compound  symmetry  system  theory  remark  result
BiSF  #156  2D sheet, 1L  r2SCAN+D3(BJ)  -  mean distance to the closest neighbouring atom 2.555 angstrom; vertical height h between the lowest and highest atoms 2.526 angstrom; a 3.905 angstrom
Ba6PtAs2  C2/m  -  r²SCAN  doubtful: it includes the strain energy of another functional's geometry  formation energy -0.94 eV per atom
Cu₃IrIn₈  #221  -  HSE06  -  atomic volume 21.3 A^3/atom
BeCd₃Te₂Se₂  #35  -  PBEsol  -  arithmetic mean of the Voigt and Reuss shear moduli 18.98 GPa; E_Hill 50.63 GPa; largest normal-mode wavenumber at the simulation cell's Brillouin-zone center 425.1 cm^-1; energy of mixing ΔE_mix (reference states: BeCd₃Se₄ and BeCd₃Te₄, both in space group P4̄3m) 15.96 meV per atom; Hill-averaged Poisson ratio 0.334; polycrystalline longitudinal sound velocity 3.663 km/s
Bi₆Sb₆O₆AsS₁₁  #35  -  r2SCAN+D3(BJ)  doubtful  maximum spin magnetic moment on a single atom 0.047 Bohr magnetons
(010)-oriented Ga₂Al₂AsSb₃ surface  #8  10.7 Å thick film  PBEsol  -  ionization potential 4.77 eV
Zr₃Ir₂RhAl₃  #157  neutral Al vacancy, 27 atoms/cell  r2SCAN+SOC  -  DOS within ~0.4 eV of EF 0.545 states/eV per atom
Ge2AlTaO6  -  Cu substituting for Ge in a sheet, 1 in 6  PBEsol+SOC  -  total spin magnetic moment of the cell 0.982 Bohr magnetons; maximum spin magnetic moment on a single atom 0.442 Bohr magnetons; largest orbital moment magnitude on any atom 0.602 Bohr magnetons
L12 TaCo₃  -  Cu replacing Co, 1 of 24 replaced  PBEsol  -  energy of substitution 0.53 eV
Ta₃V₃Nb  #148  -  r²SCAN  -  atomic volume 16.0 A^3/atom
SrLa₂Cu₆  #191  -  rMS-RPBEl  doubtful: it includes the strain energy of another functional's geometry  formation energy -0.12 eV per atom
GeO₂ (germanium(IV) oxide)  #72  -  PBEsol  -  effective mass of electrons 0.41 m0
CaLaPTe  #160  neutral La vacancy, 28-atom supercell, referenced to the pure elements  BEEF-vdW  -  energy of formation 6.94 eV
Pb4Sn4Se3Te5  Cm  Ge substituting for Pb (site 1 of 3), 1 in 8  MACE-MPA-0 (machine-learned potential)  -  energy of substitution 0.81 eV
NbF₄ (niobium(IV) fluoride)  #139  2D sheet, number of layers: 2  r2SCAN+D3(BJ)  -  cleaving energy 0.42 J/m2
In₆GaPAs₆  #1  neutral Ga-on-As antisite (site 3 of 6), 42-atom supercell, referenced to the pure elements  LDA  doubtful: it includes the strain energy of another functional's geometry  energy of formation 1.70 eV
(110)-oriented Zr₂CrZn surface  #123  9.2 Å thick film  BEEF-vdW  doubtful: it includes the strain energy of another functional's geometry  surface formation energy 1.75 J/m2
GaAl₂P₃  #186  neutral Ga vacancy, 36 atoms/cell  MVS  doubtful: the moment doesn't fit the electron count, so bands are partly filled on this k-mesh  total spin magnetic moment of the cell 1.899 Bohr magnetons; maximum spin magnetic moment on a single atom 0.326 Bohr magnetons
(110)-oriented WCrB₂ surface  #109  4.3 Å thick film  HSE06  -  calculated E_gap 0.00 eV
CoNiCu3  I4mm  -  PET-OMat-S (machine-learned potential)  -  atomic volume 11.4 A^3/atom
CoNiGe  -  (101̄0) thin film, ≈11-Å-thick layer, indices in the ordered crystal's lattice basis  HSE06  -  DOS within ~0.2 eV of EF 0.223 states/eV per atom; spin polarisation near the Fermi level -7.53 %; maximum spin magnetic moment on a single atom 1.817 Bohr magnetons
Ga6N5P  R3  neutral N vacancy (site 1 of 3), 24-atom cell  DD-r2SCANH  doubtful  calculated largest energy gap near the Fermi level 0.923 eV
(010)-oriented Y₇Pt₂Se₂ surface  #44  15.1 Å thick film  optB88-vdW  -  DOS within ~0.2 eV of EF 1.018 states/eV per atom
(110)-oriented NbW₂Mo surface  #216  4.5 Å thick film  r²SCAN  -  mean distance to the closest neighbouring atom 2.601 angstrom; geometric slab thickness excluding atomic radii 2.388 angstrom; min. internuclear distance 2.569 angstrom